DFT (PBEsol) predicts that a (101̄0)-oriented wurtzite InSb surface (space group P6₃mc) (4.0 Å thick) has a mean NN distance of 2.804 angstrom, a distance between the top and bottom atomic planes of the slab of 2.235 angstrom and a smallest interatomic separation of 2.804 angstrom.
rigid-ion Morse (force field) predicts that the (11-20) surface of MgZnO2 (space group P3m1) (6.6 Å film) has a specific surface energy of 1.27 J m-2.
revTPSS gives a two-dimensional (2D) nanosheet of Bi₃Sb₂AsSe₃Te₆ a calculated VBM–CBM gap of 0.74 eV.
DFT (PBEsol) predicts that a (0001)-oriented dhcp Au surface (4.8 Å thick) has a mean NN distance of 2.866 angstrom, a distance between the top and bottom atomic planes of the slab of 2.498 angstrom and a smallest interatomic separation of 2.866 angstrom.